First-principles data

bare Cu(111), intact adsorbed SiH3(NEt2), coverage 1.14 per nm²
functional: r²SCAN on r²SCAN+rVV10 geometries
work function with the adsorbate present: 3.66 eV

WC (P-6m2), WC-type structure, in tension along [0001], other stresses relaxed
functional: DFT (r2SCAN)
remark: past the first instability in r2SCAN
volume strain εV in tension at ε = 15%: 10.2 %
volume strain εV in tension at ε = 17.5%: 12.0 %
volume strain εV in tension at ε = 20%: 13.7 %
volume strain εV in tension at ε = 22.5%: 15.1 %
volume strain εV in tension at ε = 25%: 16.4 %
volume strain εV in tension at ε = 27.5%: 17.7 %